Simulation summary

formula  symmetry  case  functional  remark  formation energy [eV]
GePtS<sub>2</sub>Se  C2/m, No. 12  neutral germanium-on-selenium antisite, 30-atom cell, from the pure elements  rVV10  -  1.3
ScAl5N6  P-4m2  neutral Sc vacancy, 48-atom cell, from the pure elements  HSE06  doubtful: it includes the strain energy of another functional's geometry  9.6